compound  symmetry  case  theory  result
LaCu3Pt2  P6/mmm  +0.8% uniaxial strain along [1-100]  PET-OMat-S (machine-learned potential)  average volume per atom 17.2 Å3/atom
ordered Sn0.5Ge0.25Si0.25  P-4m2, tetragonal  -  PBEsol  bulk modulus B_0 57 GPa